orthorhombic WNb$_2$Ta$_5$ (Pbam, orthorhombic)
functional: r2SCAN
colour CIELAB (L*): 81
colour CIELAB (a*): 1
colour CIELAB (b*): 5
colour CIELAB (C*): 5

orthorhombic AgCu$_9$ (Pmmm, orthorhombic)
functional: r2SCAN
colour CIELAB (L*): 85
colour CIELAB (a*): 1
colour CIELAB (b*): 8
colour CIELAB (C*): 8

Zr3Ir2Zn (P4/mmm)
functional: r2SCAN
colour CIELAB (L*): 79
colour CIELAB (a*): 1
colour CIELAB (b*): 12
colour CIELAB (C*): 12

Ti4Nb4Rh (I4/mmm)
functional: r2SCAN
colour CIELAB (L*): 82
colour CIELAB (a*): 2
colour CIELAB (b*): 4
colour CIELAB (C*): 4

La3Pt8Ga (R3m)
functional: r2SCAN
colour CIELAB (L*): 78
colour CIELAB (a*): -2
colour CIELAB (b*): 1
colour CIELAB (C*): 2

cubic RhNiMg$_2$ (Fm-3m, cubic)
functional: r2SCAN
colour CIELAB (L*): 82
colour CIELAB (a*): -1
colour CIELAB (b*): 4
colour CIELAB (C*): 4

HfPdAu6 (C2/m)
functional: r2SCAN
colour CIELAB (L*): 77
colour CIELAB (a*): 1
colour CIELAB (b*): -1
colour CIELAB (C*): 1

PtAg15 (P-6m2)
functional: r2SCAN
colour CIELAB (L*): 91
colour CIELAB (a*): 1
colour CIELAB (b*): 6
colour CIELAB (C*): 6

Hf2Zn2Al (Cmmm)
functional: r2SCAN
colour CIELAB (L*): 77
colour CIELAB (a*): 3
colour CIELAB (b*): 0.00
colour CIELAB (C*): 3

tetragonal GaAg$_2$BaGe (P4/nmm, tetragonal)
functional: r2SCAN
colour CIELAB (L*): 82
colour CIELAB (a*): -5
colour CIELAB (b*): 25
colour CIELAB (C*): 26

monoclinic RuWB (C2/m, monoclinic)
functional: r2SCAN
colour CIELAB (L*): 80
colour CIELAB (a*): -2
colour CIELAB (b*): 0.00
colour CIELAB (C*): 2

trigonal MgLa$_3$P$_2$N$_6$ (P-3m1, trigonal)
functional: r2SCAN
colour CIELAB (L*): 54
colour CIELAB (a*): -2
colour CIELAB (b*): -3
colour CIELAB (C*): 4